{"formula": "sapphire (Al2O3)", "case": "pair made of C replacing O and Y replacing Al, charge +3, spin 1/2, about C1 symmetry, nucleus: Al with 5 O at 1.83 to 1.99 Å and 1 C at 2.19 Å, 2.19 Å from the atom with the most spin", "xc": "hybrid DFT (HSE06)", "remark": "the isotropic part lacks core polarization", "a_iso(²⁷Al) [MHz]": 6.02, "²⁷Al anisotropic hyperfine constant b (A∥ = a + 2b) [MHz]": 4.93}
{"formula": "AlN", "case": "pair made of Y replacing Al and a vacant N site, charge -2, spin 1/2, about Cs symmetry, nucleus: Al with 3 N at 1.93 to 1.99 Å, 2.84 Å from the atom with the most spin, mean of 2 alike", "xc": "hybrid DFT (HSE06)", "remark": "the isotropic part lacks core polarization", "a_iso(²⁷Al) [MHz]": 304, "²⁷Al anisotropic hyperfine constant b (A∥ = a + 2b) [MHz]": 16.3}